First-principles data

crystal  space group  system  functional  DOS within ~0.2 eV of E<sub>F</sub> [states/eV per atom]  Fermi velocity averaged over the Fermi surface [10⁵ m/s]  total energy per atom referenced to zero strain [meV/atom]  half-trace of the in-plane stress tensor (compression negative) [GPa]
ScAgCuIn intermetallic  F-43m, cubic  biaxial ε<sub>∥</sub> = +2%, (001) plane  GGA-PBEsol  0.383  5.882  3.811  1.609